Simulation summary

PET-OMat-S (machine-learned potential) gives orthorhombic Sn2V2CGe3 (Pmm2, No. 25) (on the lattice of Sn2Si2CGe3) (remark: without LO-TO splitting) a maximum zone-center phonon frequency (no LO-TO splitting) of 499 cm^-1.
PBEsol gives orthorhombic SnHf2SiO8 (Cmmm, No. 65) (remark: without LO-TO splitting) a maximum zone-center phonon frequency (no LO-TO splitting) of 808 cm^-1.